When a C atom (in C4F5; bonded to 2 F and C; one of 2 alike) of reacted hexafluorobutadiene (split into C4F5 (on Hf and O) and F (on Hf)) on (001) facet of monoclinic-phase HfO2, fluorinated to 7.6 bridging F per nm² (coverage 0.95 per nm²) is calculated with r2SCAN+rVV10 (remark: one of several forms of this termination; the surface is metastable, as it has a lower form; other products may be lower), the length of the shortest carbon–fluorine bond is 1.30 angstrom, the max. C-F bond distance is 1.31 angstrom, the bond length d(C-C) is 1.34 angstrom and the z − z(top heavy atom of the adsorbate-free surface) is 2.2 angstrom.

We ran r2SCAN+rVV10 on a C atom (in CF2; bonded to 2 F, and to O and Si of the surface) of reacted CF2 (inserted into a surface Si-O bond) on F-terminated amorphous SiO2 (4.1 F nm⁻²) (coverage 0.69 per nm²) (remark: one small patch, and a learned potential made the glass; the surface is metastable, as it has a lower form; other products may be lower) and found that its length of the shortest carbon–fluorine bond is 1.37 angstrom, its max. C-F bond distance is 1.39 angstrom, its r(C_ads–O_surf) is 1.35 angstrom, its r(C_ads–Si_surf) is 1.92 angstrom and its z − z(top heavy atom of the adsorbate-free surface) is -1.8 angstrom.

When a C atom (bonded to 3 F and C; one of 2 alike) of intact adsorbed hexafluoroacetylacetone (enol) on bare (100)-oriented germanium surface with asymmetric dimers in a primitive (2×2) pattern (coverage 0.78 per nm²) is calculated with r2SCAN+rVV10, the length of the shortest carbon–fluorine bond is 1.34 angstrom, the max. C-F bond distance is 1.35 angstrom, the bond length d(C-C) is 1.52 angstrom and the z − z(top heavy atom of the adsorbate-free surface) is 2.0 angstrom.